{"compound": "LaAsSe", "space_group": "P2₁/m", "method": "r2SCAN+rVV10", "interband imaginary permittivity ε″ at 0.5 eV": 9.8, "interband imaginary permittivity ε″ at 0.75 eV": 8.1, "interband imaginary permittivity ε″ at 1 eV": 7.0, "interband imaginary permittivity ε″ at 1.25 eV": 7.4, "interband imaginary permittivity ε″ at 1.5 eV": 7.7, "interband imaginary permittivity ε″ at 2 eV": 7.7}
{"compound": "ScCo₆Ge₄Si₂", "space_group": "P6/mmm", "method": "r2SCAN", "interband imaginary permittivity ε″ at 0.5 eV": 56, "interband imaginary permittivity ε″ at 0.75 eV": 34, "interband imaginary permittivity ε″ at 1 eV": 27, "interband imaginary permittivity ε″ at 1.25 eV": 31, "interband imaginary permittivity ε″ at 1.5 eV": 25, "interband imaginary permittivity ε″ at 2 eV": 9.4}
{"compound": "ScNi₂Sb", "space_group": "P6₃/mmc", "method": "r2SCAN", "interband imaginary permittivity ε″ at 0.5 eV": 13, "interband imaginary permittivity ε″ at 0.75 eV": 31, "interband imaginary permittivity ε″ at 1 eV": 50, "interband imaginary permittivity ε″ at 1.25 eV": 27, "interband imaginary permittivity ε″ at 1.5 eV": 18, "interband imaginary permittivity ε″ at 2 eV": 12}
{"compound": "Ca₂Pd₃Sn₂", "space_group": "C2/m", "method": "r2SCAN", "interband imaginary permittivity ε″ at 3 eV": 8.4, "interband imaginary permittivity ε″ at 5 eV": 5.4}
{"compound": "MgRh₄Sn₃", "space_group": "I4/mmm", "method": "r2SCAN", "interband imaginary permittivity ε″ at 0.5 eV": 74, "interband imaginary permittivity ε″ at 0.75 eV": 33, "interband imaginary permittivity ε″ at 1 eV": 18, "interband imaginary permittivity ε″ at 1.25 eV": 14, "interband imaginary permittivity ε″ at 1.5 eV": 14, "interband imaginary permittivity ε″ at 2 eV": 13}
{"compound": "SrY₃Pt₈", "space_group": "P3m1", "method": "r2SCAN", "interband imaginary permittivity ε″ at 0.5 eV": 65, "interband imaginary permittivity ε″ at 0.75 eV": 58, "interband imaginary permittivity ε″ at 1 eV": 39, "interband imaginary permittivity ε″ at 1.25 eV": 34, "interband imaginary permittivity ε″ at 1.5 eV": 27, "interband imaginary permittivity ε″ at 2 eV": 20}
{"compound": "CaNi₃Sn₂", "space_group": "P6₃/mmc", "method": "r2SCAN", "interband imaginary permittivity ε″ at 0.5 eV": 35, "interband imaginary permittivity ε″ at 0.75 eV": 20, "interband imaginary permittivity ε″ at 1 eV": 20, "interband imaginary permittivity ε″ at 1.25 eV": 17, "interband imaginary permittivity ε″ at 1.5 eV": 15, "interband imaginary permittivity ε″ at 2 eV": 10}
{"compound": "In₂HfS₃", "space_group": "P2₁/m", "method": "r2SCAN+rVV10", "interband imaginary permittivity ε″ at 0.5 eV": 0.84, "interband imaginary permittivity ε″ at 0.75 eV": 0.79, "interband imaginary permittivity ε″ at 1 eV": 0.56, "interband imaginary permittivity ε″ at 1.25 eV": 1.4, "interband imaginary permittivity ε″ at 1.5 eV": 8.9, "interband imaginary permittivity ε″ at 2 eV": 11}
{"compound": "Hf3Pd2Si4", "space_group": "C2/m", "method": "r2SCAN", "interband imaginary permittivity ε″ at 0.5 eV": 69, "interband imaginary permittivity ε″ at 0.75 eV": 39, "interband imaginary permittivity ε″ at 1 eV": 29, "interband imaginary permittivity ε″ at 1.25 eV": 27, "interband imaginary permittivity ε″ at 1.5 eV": 26, "interband imaginary permittivity ε″ at 2 eV": 20}
{"compound": "Y₄Ir₂InGe₄", "space_group": "C2/m", "method": "r2SCAN", "interband imaginary permittivity ε″ at 0.5 eV": 40, "interband imaginary permittivity ε″ at 0.75 eV": 24, "interband imaginary permittivity ε″ at 1 eV": 17, "interband imaginary permittivity ε″ at 1.25 eV": 26, "interband imaginary permittivity ε″ at 1.5 eV": 24, "interband imaginary permittivity ε″ at 2 eV": 19}
{"compound": "Ti₂Mn₃Ge", "space_group": "P6₃/mmc", "method": "r2SCAN", "interband imaginary permittivity ε″ at 0.5 eV": 51, "interband imaginary permittivity ε″ at 0.75 eV": 49, "interband imaginary permittivity ε″ at 1 eV": 45, "interband imaginary permittivity ε″ at 1.25 eV": 39, "interband imaginary permittivity ε″ at 1.5 eV": 32, "interband imaginary permittivity ε″ at 2 eV": 23}
{"compound": "Nb₁₀Si₃B₃", "space_group": "Fmm2", "method": "r2SCAN", "interband imaginary permittivity ε″ at 3 eV": 17, "interband imaginary permittivity ε″ at 5 eV": 13}
{"compound": "SrAcPd₂", "space_group": "Amm2", "method": "r2SCAN", "interband imaginary permittivity ε″ at 3 eV": 10, "interband imaginary permittivity ε″ at 5 eV": 5.1}
{"compound": "ThMgHg", "space_group": "P-62m", "method": "r2SCAN", "interband imaginary permittivity ε″ at 0.5 eV": 56, "interband imaginary permittivity ε″ at 0.75 eV": 59, "interband imaginary permittivity ε″ at 1 eV": 52, "interband imaginary permittivity ε″ at 1.25 eV": 48, "interband imaginary permittivity ε″ at 1.5 eV": 38, "interband imaginary permittivity ε″ at 2 eV": 24}
{"compound": "CaY₂Zn₆", "space_group": "P6/mmm", "method": "r2SCAN", "interband imaginary permittivity ε″ at 3 eV": 5.7, "interband imaginary permittivity ε″ at 5 eV": 8.2}
{"compound": "In6Ga2Bi", "space_group": "C2/m", "method": "r2SCAN", "interband imaginary permittivity ε″ at 0.5 eV": 159, "interband imaginary permittivity ε″ at 0.75 eV": 126, "interband imaginary permittivity ε″ at 1 eV": 101, "interband imaginary permittivity ε″ at 1.25 eV": 64, "interband imaginary permittivity ε″ at 1.5 eV": 48, "interband imaginary permittivity ε″ at 2 eV": 27}